Simulation summary

Crystal  Space group  Case  Method  Remark  Result
acid hydrolysis of the In–As bond in the InAs cluster model In(OH)₂(H₂O)-AsH₂ by aqueous H₃O⁺  -  with 6 extra water molecules treated explicitly, 1 mol L⁻¹ etchant, via hydrolysis  LC-ωPBE-D3(BJ)/SMD//B3LYP-D4  this method missed its lab check; includes the metal's uptake of water; the metal may hold too few waters  complexation free energy at 25 °C (reactant complex minus separated reactants) -45.0 kJ/mol; ΔG‡(TS1) vs. separated reactants, 3 H transfers, 25 °C 29.2 kJ/mol; G_rel of the intermediate (bond retained, no new ligand but H₂O on the metal, T = 25 °C, isolated reactants as zero) -24.6 kJ/mol; free energy of the product complex with respect to the isolated reactants at 25 °C -17.7 kJ/mol
V_O–2H complex near the Si₄O₅N₂/Si(001) interface  -  z = 1.5 Å into amorphous Si₄O₅N₂, with z = 0 at interface 1  r²SCAN  one site in one model; not checked against measurements  total energy gain from adding 2 free H atoms, charge state 0 throughout 4.83 eV; energy released on binding 2 free H atoms, EF = E_VBM of Si 4.83 eV; binding energy w.r.t. 2 gas-phase H atoms (positive when bound), mid-gap Fermi level of Si 4.83 eV; Eb(2 H), free-atom reference, positive if bound, EF at EC(Si) 4.83 eV
hydroxylated α-cristobalite SiO₂(101) (single silanols, 4.9 OH/nm²)  -  surface O atom (bonded to H and Si, and to Fe of the adsorbate; level with the adsorbate-free surface's top heavy atom) beside the adsorbed product of the step O-H* + Fe(iPr-amd)2 → O-Fe(iPr-amd)* + HiPr-amd (iPr-amd = N,N'-diisopropylacetamidinato), θ = 0.61 nm⁻²  r2SCAN on r2SCAN+rVV10 geometries  the product may have lower forms  ground-state partial charge on O from Bader analysis -1.48 e
cubic CoAl  #221  [100] compression with full transverse and shear relaxation  r²SCAN  run without spin, though a magnetic state lies lower at the highest stress; past the first instability in r2SCAN  σ_true (compression positive) at compressive strain ε = 8% 31.7 GPa; σ_true (compression positive) at compressive strain ε = 10% 42.6 GPa; σ_true (compression positive) at compressive strain ε = 12% 55.3 GPa; σ_true (compression positive) at compressive strain ε = 14% 69.4 GPa; σ_true (compression positive) at compressive strain ε = 16% 85.2 GPa; σ_true (compression positive) at compressive strain ε = 18% 102.6 GPa
clean α-Al₂O₃(0001)  -  surface Al atom (bonded to H and 3 O; 0.6 Å above the adsorbate-free surface's top heavy atom) beside the adsorbed product of the step H2 → H* + H* (H2 dissociates at a bond to H), θ = 0.73 nm⁻²  r2SCAN ΔSCF on r2SCAN+rVV10 geometries  its calibration, in a metal, may not carry over; the product may have lower forms  binding energy Eb of the aluminum 2p3/2 level with respect to the vacuum level of the surface without adsorbates (calibrated to one measured line) 78.07 eV
rock-salt GaN co-doped with 37.5 at.% Zn and 12.5 at.% Mo (cation basis)  -  cell and ions relaxed to zero stress, single Ga₂₄Zn₁₈Mo₆N₄₈ SQS cell  DFT-LDA  the same calculation in r2SCAN+rVV10 missed its lab check; a structure has almost no gap, so the k-mesh may be too coarse  relative energy with respect to the wurtzite phase 489.2 meV per formula unit
hexagonal HfB₂  #191  Mn dopant on a B site (MnB), Δμi ≤ 0 and vacancy E_f ≥ 0 as the only bounds on the rich limits, no limits from other compounds  optB86b-vdW on r2SCAN geometries  not checked against measurements; may not be converged with the cell's size  dissolution energy of Mn from bulk Mn (Hf-rich) 3.41 eV; dissolution energy of Mn from bulk Mn (B-rich) 4.98 eV
the reaction SiH3Cl* → SiH3* + Cl* on Si-terminated tetragonal MoSi2(112) precovered with 2.4 (CH3)3CN per nm²  -  1.65 nm² cell  rev-vdW-DF2  this method missed its lab check on clean surfaces' barriers; the barrier may be too low, as DFT didn't follow the whole path  forward barrier Ea,fwd, referenced to the adsorbed reactant 1.35 eV; reverse barrier height, Eb,rev, from products at infinite separation on the surface 2.17 eV; TS energy vs. gas-phase reactant 1.01 eV
V_O with added H near the a-HfO₂/a-In₃GaZn₂O₈ interface  -  z = 0.1 Å into amorphous HfO₂, with z = 0 at interface 1  HSE  one site in one model; the defect moves or rebonds away from this site; a lower structure may be missing; the passivant doesn't stay bonded at the defect; includes a wider rearrangement of the stack; not checked against measurements  EB, positive when bound, relative to interstitial H 5.6 Å deep in amorphous HfO₂, EF = E_VBM of amorphous In₃GaZn₂O₈ 0.53 eV; Eb(H) referenced to H interstitial 5.6 Å inside a-HfO₂, bound > 0, EF = EC of a-In₃GaZn₂O₈ 0.53 eV
orthorhombic TiSi₂  #63  C at a vacancy trap on the Si sublattice, most stable inequivalent Si site, C coordinated by 2 Si and 2 Ti, vacancy formation included, μ_C from diamond, μ_Si from elemental Si  RPBE on rescaled r2SCAN geometries  not checked against measurements  solution energy E_sol excluding zero-point energy 1.98 eV
amorphous InGaZnO_x (In/Ga/Zn molar ratio 5/1/6)  -  O atom (bonded to 4 Zn; 3.39 Å from the defect) at an O vacancy holding one H (charge -1; as H on metal; the missing O was bonded to 1 In, 1 Ga and 2 Zn; nearest metals Ga at 1.5 Å, Zn at 1.9 Å, In at 2.0 Å, Zn at 2.7 Å and Zn at 2.8 Å)  r²SCAN  such values missed their lab check; a learned potential made the glass; it may ionize in a larger cell; metals trap two of the electrons, and in HSE06 such forms are almost never as stable as charge +1; the sign means little, as η is near 1  ¹⁷O quadrupole coupling constant (C_Q) -2.20 MHz; ηQ 0.97
pristine Al(110) after an uptake of 1.1 F atoms nm⁻²  -  recoil ejection of AlF from the surface, one run with AlF recoiling as a unit at an initial 2.492 eV along the outward normal, bound to the surface by 7 Al–Al bonds, its Al starting 1.68 Å below the uppermost atom, 0.90 nm² supercell at 0 K  r2SCAN molecular dynamics  -  m(AlF) within the atomic spheres at t = 16.52 fs 0.00 μ_B; m(AlF) within the atomic spheres at t = 35.39 fs 0.00 μ_B; m(AlF) within the atomic spheres at t = 58.28 fs 0.00 μ_B; m(AlF) within the atomic spheres at t = 84.43 fs 0.00 μ_B; m(AlF) within the atomic spheres at t = 120.39 fs 0.00 μ_B
Ta in place of one N atom 2.1 Å below the TiN(100) surface  -  Ta relaxes off the site  rev-vdW-DF2  this method missed its lab check on pure metals; metastable, as a structure with a displaced host atom lies over 1 eV lower  ΔE_sub for Ta replacing N, bulk Ta and gas-phase NH₃ − 3/2 H₂ references 11.74 eV; E_segr from a like site at 4.3 Å depth to this site (negative if exothermic) 0.32 eV
GaP  F-43m  Cu on Ga's site at the P core of the Lomer edge dislocation, Burgers vector 1/2⟨110⟩, line along ⟨110⟩, glide plane (001), core structure: 5/7 ring, one defect per 15.4 Å of line  HSE06 on r2SCAN geometries  the same calculation in r2SCAN missed its lab check in Si; includes the potential of a charged line, which depends on the cell; the crystal between the cell's cores is strongly sheared  binding energy to the dislocation in charge state -2 (positive = attractive) 1.38 eV; binding energy to the dislocation in charge state -1 (positive = attractive) 0.97 eV
bare Pt(111)  -  ordered monolayer of the alkyne C14H26 (R-C≡CH → RCC* + ½ H2, R = dodecyl), 3.75 molecules per nm², 1 per cell  BEEF-vdW on rev-vdW-DF2 geometries  not checked against measurements  ΔE_rxn per molecule (vs uncoated surface + gas, negative if favourable) -1.54 eV; work function of the unfunctionalized surface 5.92 eV
reaction Ni(CH2CHCH2)(Cp)* → Ni(CH2CHCH)(Cp)* + H* on Si-terminated NiSi2(111) precovered with 7.8 Cl per nm²  -  surface cell area 1.15 nm²  r2SCAN+rVV10//rev-vdW-DF2  the same calculation in rev-vdW-DF2 missed its lab check on clean surfaces' barriers; the surface itself rearranges; the layer rearranges into a higher form than its reference, and a lower one may exist; it binds differently on the clean surface  TS energy shift, covered minus clean surface, gas-referenced 2.10 eV
the intermediate in the aqueous cleavage of the Si-O bond of Si(OSiH3)3-OH (a cluster model of SiO2) by water (helped by H2SO4)  -  3 further explicit waters, etchant at 1 mol/L, its parts already together, associative path; at this point: adduct  ωB97M-V/SMD//B3LYP-D4  -  Wiberg bond index of the Si–O bond to the leaving group 0.39; central Si atomic charge (IAO) 1.89 e; IAO charge q(O) of the leaving atom -0.69 e
Si at the Σ11 (332)[11̄0] STGB in bcc W  -  1 solute atom per 0.94 nm²  r²SCAN  not checked against measurements  surface segregation energy from a substitutional site in bulk W, solute left at its as-cleaved site (negative if bound) -2.30 eV
tetragonal ordered Mg₀.₅Zn₀.₅Se  #115  Mo dopant on a Zn site (MoZn), alloy with an ordered atomic arrangement  HSE  -  shortest Mo–Se bond length, q = +2 2.43 Å; Mo off-site displacement, q = +2 0.01 Å; shortest Mo–Se bond length, q = +1 2.50 Å; Mo off-site displacement, q = +1 0.14 Å; shortest Mo–Se bond length, q = 0 2.58 Å; Mo off-site displacement, q = 0 0.04 Å
WCl₅ adsorption on clean Ia-3 In₂O₃(111)  -  molecular adsorbate, areal density 0.56 nm⁻²  RPBE-D3//r2SCAN+rVV10  not checked against measurements; the gap nearly closes, so it's sensitive to the cell and method; at best metastable, as a reacted form is lower in r2SCAN+rVV10  ΔE_ads (negative means binding) -2.55 eV
AlN(101̄0) with 1 ML of NH₂ on Al and 1 ML of H on N (1 ML = one per top-layer atom of that element)  -  Cl atom (bonded to Al; accepting 2 H bonds from N) of intact adsorbed AlMe2Cl, θ = 1.08 nm⁻²  HSE06 ΔSCF on r2SCAN+rVV10 geometries  not checked against measurements  ΔEB(Cl 2p3/2) relative to gaseous Me2AlCl, Cl bonded to Al -2.39 eV
amorphous InGaZnO_x (In/Ga/Zn molar ratio 1/3/6)  -  In atom (bonded to 5 O; to 6 O without the defect; 2.67 Å from the defect) at an O vacancy (charge +2; the missing O was bonded to 3 In and 1 Zn; nearest metals Zn at 2.4 Å, In at 2.4 Å, In at 2.5 Å, In at 2.7 Å and In at 2.9 Å)  r²SCAN  not checked against measurements; a learned potential made the glass; includes a lasting rearrangement of the glass; without the cell's charged background, about 0.2 eV higher per unit of positive charge; with the core hole its sign may differ  ΔEB(In 1s, initial state) with respect to the pristine-film In average -0.20 eV; initial-state In 1s core-level shift (CLS) from the same atom's binding energy in the pristine structure -0.22 eV
C on Si's site with added H near the interface of SiO2 on 4H-SiC(11-20)  -  2.3 Å into the 4H-SiC from interface 1  HISS  one site in one model; not checked against measurements  Eb(H) at constant q = 0 (vs. free H atom, Eb > 0 means bound) 2.07 eV; H binding energy Eb (free-atom reference, positive if bound, EF at 4H-SiC midgap) 2.07 eV; hydrogen binding energy referenced to the isolated atom in the n-type limit (Fermi energy at the CBM of 4H-SiC, positive if favorable) 2.58 eV
amorphous In-Ga oxide (In:Ga = 3:1)  -  O atom (bonded to 3 In; to 4 In without the defect; 3.42 Å from the defect) at interstitial H (charge +1; as a hydroxyl; nearest metals In at 2.4 Å, In at 2.6 Å, Ga at 2.8 Å, In at 2.8 Å and In at 3.0 Å)  LAK on r2SCAN geometries  such values missed their lab check; a learned potential made the glass; includes a lasting rearrangement of the glass  ¹⁷O quadrupole coupling constant (C_Q) 4.25 MHz